{"formula": "monoclinic Bi6O3GeS5", "sg": "#8", "case": "dopants far apart", "xc": "rVV10", "remark": "doubtful: the reference from which the result counts may be unsound", "pair interaction energy E_int (negative values indicate attraction) [eV]": -0.972}
{"formula": "triclinic SnSc7O12", "sg": "#1", "case": "middle dopant–dopant configuration", "xc": "r2SCAN meta-GGA", "remark": "doubtful: the reference from which the result counts may be unsound", "pair interaction energy E_int (negative values indicate attraction) [eV]": -1.030}
{"formula": "triclinic WSc7Si16", "sg": "#2", "case": "near configuration", "xc": "BEEF-vdW", "remark": "doubtful: it includes the strain energy of another functional's geometry", "pair interaction energy E_int (negative values indicate attraction) [eV]": 0.008}
{"formula": "Al21Si2P10As9", "sg": "P1", "case": "middle pair", "xc": "r²SCAN-L", "remark": "doubtful: it includes the strain energy of another functional's geometry", "pair interaction energy E_int (negative values indicate attraction) [eV]": -0.081}
{"formula": "Sn2Si6C2Ge5P", "sg": "P1", "case": "close pair", "xc": "mBEEF", "remark": "doubtful: it includes the strain energy of another functional's geometry", "pair interaction energy E_int (negative values indicate attraction) [eV]": 0.141}
{"formula": "Cd7BiSe8", "sg": "P-4m2", "case": "far pair", "xc": "r2SCAN meta-GGA", "remark": "doubtful: the cell, or its vacuum, may be too small for this result", "pair interaction energy E_int (negative values indicate attraction) [eV]": 0.129}
{"formula": "triclinic Sn2Pb5TlS4Se4", "sg": "#2", "case": "dopants far apart", "xc": "r2SCAN meta-GGA", "pair interaction energy E_int (negative values indicate attraction) [eV]": 0.075}
{"formula": "monoclinic Al5SiAs2Sb4", "sg": "#8", "case": "dopants far apart", "xc": "PET-MAD-S 1.6 (machine-learned potential)", "pair interaction energy E_int (negative values indicate attraction) [eV]": 0.262}